Pd-Fe compound PdFe (space group P6̄m2) / DFT-PBEsol / compression modulus: 193 GPa
anhydrite (CaSO₄) (space group Cmcm) / DFT-PBEsol / lowest zone-center optical phonon frequency (negative if imaginary): 57.57 cm⁻¹ / average electronic part of the relative permittivity: 2.743 / directionally averaged long-wavelength refractive index: 1.656 [experiment: electronic permittivity 2.5 (anhydrite, polycrystal, at optical frequencies), refractive index 1.575 (anhydrite)]
Th-Hg compound ThHg₂ (space group P6₃/mmc), -3.6% (101̄0) biaxial strain / DFT-PBEsol / lowest zone-center optical phonon frequency (negative if imaginary): 56.36 cm⁻¹
Mg-Sc-Tl compound Mg₃Sc₃Tl₂ (space group Amm2) / MACE-MPA-0 (machine-learned potential) / cell volume per atom: 23 Å³ per atom